- Fe₄Pt in I4/m: r²SCAN mean atomic volume 12.6 A^3/atom
- defect chalcopyrite ZnGa2Te4 in I-4: r²SCAN mean atomic volume 30.8 A^3/atom
- Ag₂MgSiTe₄ in I4̄2m: r²SCAN+rVV10 mean atomic volume 30.8 A^3/atom
- InBi in F4̄3m: derived from the RPA on a second structure type (on r²SCAN's orbitals) abs(E_RPA − E_RPA(rock salt)) 37 meV per atom
- AlSiCN in Pmm2, (112) surface: r²SCAN+rVV10 specific surface energy 2.75 J/m^2
- ZnGaON in Pmc2₁: r²SCAN net spin moment 0.00 Bohr magnetons per atom
- Ti₆C₅ in C2/m: r²SCAN ρ_calc 4.72 g/cm³, E_hull (compound itself excluded from the hull) -23 meV per atom, cohesive energy (E_coh) 7.00 eV atom⁻¹, total density of states (TDOS) at E_F 0.27 per eV per atom
- SiN₂ in Pa3̄: r²SCAN E_f -0.63 eV atom⁻¹
- Sr3Cr2O7 in I4/mmm: r²SCAN+U (remark: not an altermagnet) transport spin polarization for the optimal current direction 0.00 %, max. AM spin splitting 0.00 eV, mean altermagnetic spin-splitting energy ⟨ΔE⟩ 0.000 eV
- BaICl in Pnma: r²SCAN+rVV10 mean atomic volume 39.7 A^3/atom
- (0 0 1) B27 TiSi surface: r²SCAN work function 3.95 eV
- CaAl₄Si₂O₁₀(OH)₂ in Cc: r²SCAN E_f -2.96 eV atom⁻¹; vs experiment: formation enthalpy = -6217.5 kJ/mol (margarite, 298.15 K)
- (0 1 0) wurtzite-derived Zn₃MoN₄ surface: r²SCAN specific surface energy 0.97 J/m^2
- Sb₃AsTe₆ in P2₁/m: r²SCAN+rVV10 net spin moment 0.00 Bohr magnetons per atom
- SnGe₂O₆ in C2/c: r²SCAN K_0 78 GPa
- Y₂VO₅ in C2/c: HSE06 theoretical minimum direct energy gap 2.78 eV, ρ_calc 4.55 g/cm³, E_hull (compound itself excluded from the hull) 50 meV per atom